Simulation summary

non-crystalline In–Ga–Zn oxide with [In]:[Ga]:[Zn] = 5:1:3, O atom (bonded to 2 In and 2 Zn; 3.01 Å from the defect) at interstitial H (charge -1; as a hydroxyl; nearest metals Zn at 2.4 Å, Ga at 2.5 Å, In at 2.6 Å, In at 2.7 Å and In at 2.8 Å)
functional: r²SCAN
remark: such values missed their lab check; a learned potential made the glass; metals trap two of the electrons, and in HSE06 such forms are almost never as stable as charge +1
¹⁷O quadrupole coupling constant (C_Q): 1.62 MHz
EFG asymmetry parameter η: 0.70

Si(111) with a monolayer of H (one on each outermost Si atom), etch step (*Si)3Si• + PF5(g) → (*Si)3SiF + PF4(g) (the dangling bond taking F from PF5), A_cell = 1.15 nm²
functional: HSE06-D3(BJ)//r2SCAN+rVV10
remark: its k-points omit Γ, so the gap may be too wide
slab LUMO energy vs. vacuum after reaction, with any gas-phase product removed: -3.66 eV

amorphous HfO2 with 6.7 OH per nm², surface Hf atom (bonded to 7 O; 2.5 Å below the adsorbate-free surface's top heavy atom) beside reacted HCl (split into Cl (on Hf) and H (on O)), coverage 0.84 per nm²
functional: PBEsol ΔSCF on r2SCAN+rVV10 geometries
remark: its lab check passed, but had no case like this; one small patch, and a learned potential made the glass; other products may be lower; less sure for a transition metal in a compound
Hf 4f7/2 chemical shift referenced to the substrate's own Hf 4f7/2 line: 0.57 eV

zinc-blende Ge0.5Si0.5, Ca_Si
functional: r²SCAN
nearest-neighbour Ca–Ge distance, charge state -2: 2.76 Å
off-center displacement of Ca (charge state -2): 1.12 Å

an O vacancy with added NH near the interface of amorphous HfO2 on amorphous In2O3, 0.0 Å into the amorphous HfO2 from interface 1
functional: TASK
remark: one site in one model; one charge is only metastable; the glass itself may hold the carrier; the same calculation in HSE06 missed its lab check
(+1/0) charge transition level above the a-In2O3 VBM: -0.01 eV

a-InGaO (In:Ga = 1:5), In atom (bonded to 5 O; 3.91 Å from the defect) at an O vacancy (charge 0; the missing O was bonded to 3 Ga; nearest metals Ga at 1.4 Å, Ga at 1.5 Å, Ga at 2.3 Å, Ga at 2.7 Å and Ga at 3.4 Å)
functional: HSE06 on r2SCAN geometries
remark: such values missed their lab check, which had only other elements; a learned potential made the glass; includes a lasting rearrangement of the glass
QCC C_Q for In-115: -323 MHz

bulk diffusion of Pt in fcc Cu
functional: RPBE
remark: the same calculation in r2SCAN missed its lab check
Ea (diffusion, incl. any defect formation): 2.05 eV

YNiGa (Pnma), r2SCAN structure, axes b < a < c
functional: HSE06 + Boltzmann transport with a constant relaxation time
remark: the same calculation in r2SCAN missed its lab check on Hall coefficients for a constant mean free path; a component's sign depends on the scattering that is assumed
295 K ordinary Hall coeff. (low field, B along a, − for electrons, + for holes): -0.397 ×10⁻¹⁰ m³/C
low-field ordinary Hall constant at 295 K for a field applied along the b direction (positive if hole-like): -6.31 ×10⁻¹⁰ m³/C
ordinary weak-field Hall coefficient at 295 K with the field along the c axis (negative for electron-like carriers): 0.628 ×10⁻¹⁰ m³/C
direction-averaged ordinary low-field Hall coefficient RH at 295 K (negative for electrons): -2.03 ×10⁻¹⁰ m³/C

the gas-phase abstraction SiH(CH3)3 + O → Si(CH3)3 + OH
functional: transition-state theory with Eckart tunneling on CCSD(T)//ωB97X-D3(BJ)
remark: this method's rates of abstraction were about tenfold off measurements; a lower saddle may exist
log10 k at 100 °C (high-pressure limit, k in cm³ molecule⁻¹ s⁻¹): -12.7
log10 k at 200 °C (high-pressure limit, k in cm³ molecule⁻¹ s⁻¹): -12.4
log10 k at 300 °C (high-pressure limit, k in cm³ molecule⁻¹ s⁻¹): -12.2
log10 k at 400 °C (high-pressure limit, k in cm³ molecule⁻¹ s⁻¹): -12.0

I loss from SiBr2I2* to give SiBr2I* and I* on the Si-terminated (10-11) facet of hexagonal-phase MoSi2
functional: rev-vdW-DF2
remark: this method missed its lab check; the surface itself rearranges; no saddle, as the path falls straight to the products
Ea along the proposed path (from the adsorbed reactant): 0.09 eV
maximum energy along the proposed reaction path, relative to the gas-phase reactant: -0.60 eV

gaseous MoCpBr2⁺, triplet, cation of: dibromo(cyclopentadienyl)molybdenum
functional: r2SCAN-D4//ωB97X-D3(BJ)
remark: the singlet is spin-contaminated, so the true gap is probably about twice this
singlet energy relative to the triplet (without ZPE): 0.25 eV

amorphous Ga2O3 (a-Ga2O3), nearest metal to an H on metal at an O vacancy holding two H (charge 0)
functional: HSE06 ΔSCF on r2SCAN geometries
remark: not checked against measurements; a learned potential made the glass
site-averaged Ga 2p CLS (8 Ga sites, site BE minus mean Ga BE in the defect-free film): 0.06 eV
lower end of the range of Ga 2p binding-energy shifts ΔEb at 8 Ga sites (zero at the Ga mean of the film without defects): -0.47 eV
ΔBE(Ga 2p) relative to the Ga mean in the defect-free film (max of 8 Ga sites): 0.61 eV
Ga 2p ΔBE spread (1σ over the 8 selected sites that are Ga): 0.34 eV

gas-phase dissociation Si(O)MeF → Si(O)Me + F
functional: CCSD(T)//ωB97X-D3(BJ)
remark: not checked against measurements
bond cleavage energy at 0 K: 6.45 eV

indium mononitride (P6_3mc, #186), slip by 1/3[1-100] on the (0001) plane, glide set, biaxially stretched by 2% parallel to the slip plane
functional: PBEsol on r2SCAN geometries
remark: not checked against measurements
unstable stacking energy, atoms relaxed only perpendicular to the fault plane: 1293 mJ/m²
generalised stacking fault energy at complete slip, with relaxation restricted to the normal direction: 93.5 mJ/m²

bixbyite diindium trioxide (Ia-3, #206), Ga_In–O_i complex, charge 0, C1 symmetry, local vibrational mode: the only one, mainly a stretch of O-O
functional: r²SCAN
remark: its lab check passed, but had no case like this
isotopic shift in harmonic frequency when the defect's ¹⁶O is replaced by ¹⁸O: -25.9 1/cm
change in harmonic vibrational wavenumber when one ¹⁶O located 1.49 Å from the defect's oxygen is replaced by ¹⁸O: -24.7 1/cm

gas-phase abstraction reaction of RhCl(PF3)2 with SiH3 to give Rh(PF3)2 and SiH3Cl
functional: transition-state theory with Eckart tunneling on ωB97M-V//ωB97X-D3(BJ)
remark: not checked against measurements; in ωB97M-V at 300 °C it's limited by collisions, so only an upper bound; part of the path wasn't followed, so the barrier may be higher; overstated, as the saddle lies below the reactants
log10 k at 100 °C (high-pressure limit, k in cm³ molecule⁻¹ s⁻¹): -9.4
log10 k at 200 °C (high-pressure limit, k in cm³ molecule⁻¹ s⁻¹): -9.3
log10 k at 300 °C (high-pressure limit, k in cm³ molecule⁻¹ s⁻¹): -9.3
log10 k at 400 °C (high-pressure limit, k in cm³ molecule⁻¹ s⁻¹): -9.3

beta-Si3N4 (P63/m), vacancy of N next to a vacancy of Si, on the N site with 3 Si neighbours at a mean 1.73 Å, net spin 2 μB at charge +1 and 1 μB at charge 0
functional: HSE
(+/0) level relative to the valence band maximum: 0.98 eV
(+/0) level's depth below the conduction band minimum: 4.79 eV

single gas-phase pair of neutral Sc and Hg atoms, lowest state found, E(AB) − E(A) − E(B)
functional: scalar-relativistic Hartree-Fock
remark: not checked against measurements
V(r = 2.2 Å): 3.102 eV
V(r = 2.4 Å): 1.838 eV
V(r = 2.6 Å): 1.171 eV
V(r = 2.8 Å): 0.700 eV

nonpolar orthorhombic Pbcn polymorph of HfO2 in which Y occupies 3.12% and Gd occupies 3.12% of the metal sites while vacancies on 1.56% of the O sites maintain electroneutrality, 0 GPa, Hf30YGdO63 quasirandom supercell, single configuration
functional: r2SCAN+rVV10
Bader charge of Y (average): 2.27 e
Bader charge of Hf (average): 2.73 e
Bader charge of Gd (average): 2.20 e
Bader charge of O (average): -1.37 e

GaAs (F-43m), Frank partial of vacancy type, Burgers vector 1/3⟨111⟩, line along ⟨110⟩, fault plane (111), core structure: 5/7 ring, with every atom fourfold, dipole array with cores 17 Å apart
functional: r²SCAN
remark: not checked against measurements
minimum relative change in atomic Voronoi volume at the As core, relative to bulk: -9.7 %
max. ΔV/V_bulk of the atomic Voronoi cells at the As core: 10.1 %

(111) facet of MgO, hydroxylated to 13.1 bridging OH per nm², Ti atom (bonded to 4 Cl, and to O of the surface) of intact adsorbed TiCl4, adsorbed at an areal density of 1.09/nm²
functional: r2SCAN on r2SCAN+rVV10 geometries
remark: a bond of the surface opens
atoms-in-molecules (AIM) charge on Ti in the ground state: 2.10 e

Si vacancy near the interface of HfO2/SiO2 on Si0.75Ge0.25(001) strained to Si, 1.7 Å into the Si0.75Ge0.25 from interface 1, the upper (001) face of Si0.75Ge0.25 against SiO2, at a site bonded to 1 Ge + 3 Si
functional: HSE
remark: one site in one model; one charge is only metastable; a nearby site is lower; a lower state of another sort isn't counted; includes a wider rearrangement of the stack; not converged with the cell's size; an unsure charge correction; this method missed its lab check; includes rebonding
configuration coordinate displacement ΔQ for the -2/-4 transition: 12.4 amu^½ Å

the gas-phase dissociation SiF2(OSiH3) → SiF2 + SiH3O
functional: CCSD(T)//ωB97X-D3(BJ)
remark: not checked against measurements
bond cleavage energy at 0 K: 3.69 eV

dissociation of adsorbed BO into adsorbed B and adsorbed O on the Si-terminated (111) surface of C54 TiSi2
functional: optB88-vdW//rev-vdW-DF2
remark: the same calculation in rev-vdW-DF2 missed its lab check; the surface itself rearranges
reaction barrier measured from the adsorbed reactant: 0.99 eV

interstitial C at the Σ7 (321)[-111] symmetric tilt grain boundary in CsCl-type NiAl, 1.09 at/nm² of solute
functional: RPBE
remark: not checked against measurements
segregation energy from the same sort of site in bulk NiAl (negative if bound) at the most stable site: -1.46 eV

columbium (Im-3m, #229), calcium on a niobium site at a coherent twin boundary (CTB) on (112), translated along the interface relative to the ideal geometry
functional: PBEsol on r2SCAN geometries
remark: not checked against measurements; the reference site may not be converged
segregation energy at the site closest to the fault plane (negative = bound): -0.243 eV

TiN(111) with a full monolayer of O at the next-layer N lattice sites and 1/3 ML H bonded to O, reaction O-[C5H13O2Si]* + MoCl5 → O-MoCl4* + [C5H13O2Si]Cl at a full inhibitor layer of trimethoxy(propyl)silane (bound by Si(nPr)(OMe)3 + H* → SiC5H13O2* + CH4O; 1.8 per nm²), in-plane cell area 1.62 nm²
functional: rev-vdW-DF2//r2SCAN+rVV10
remark: not checked against measurements
TS energy relative to separated reactants: 0.93 eV
reaction energy with the products still adsorbed, referenced to the separated reactants: -0.06 eV
E(separated products) − E(separated reactants): 0.04 eV

GaN (10-10) surface, no adsorbates, etch step *GaCl + Cl2(g) → *GaCl-Cl + Cl (on 1 N) (Cl2 splitting its Cl-Cl bond; once the site has reacted with 1 Cl2), 0.99 nm² slab cell
functional: HSE06-D3(BJ)//r2SCAN+rVV10
remark: not checked against measurements
pre-reaction adsorption energy, negative for a bound state: -0.69 eV

an isolated pair of neutral Mg and Tl atoms, lowest electronic state found, spin-unrestricted
functional: scalar-relativistic Hartree-Fock
remark: unlike r2SCAN's
twice the total spin projection (2S_z) at 0.25 Å: 3
twice the total spin projection (2S_z) at 2 Å: 3

non-crystalline SiO2 with 4.1 surface OH groups per square nanometer, reaction O-H* + InCp → O-In* + CpH (InCp = (cyclopentadienyl)indium), in-plane cell area 1.45 nm²
functional: r2SCAN+rVV10
remark: one patch of a glass that a learned potential made; the slab has a lower form
Bader charge on the reacting H atom in the transition state: 0.48 e
Bader charge on the reacting In atom in the transition state: 0.72 e

bare (0001) face of ruthenium, reaction HfCp(NMe2)3 → Hf(C5H5)(NMe2)2* + NMe2* (HfCp(NMe2)3 = (cyclopentadienyl)tris(dimethylamido)hafnium) at a full inhibitor layer of 1,2,4-triazole (bound by triazole → C2H3N3*; 3.8 per nm²), less one molecule per cell,, in-plane cell area 1.57 nm²
functional: r2SCAN+rVV10
remark: an unconfirmed saddle
Bader charge on the reacting Ru atom in the transition state: 0.25 e
Bader charge on the reacting Hf atom in the transition state: 2.38 e
Bader charge on the reacting N atom in the transition state: -1.05 e

gas-phase dissociative electron attachment e⁻ + HfCl2(OEt) → HfCl2⁻ + OEt
functional: ωB97M-V//ωB97X-D3(BJ)
remark: not checked against measurements; a structure keeps a stray imaginary mode
Eth (thermochemical, 0 K): 3.82 eV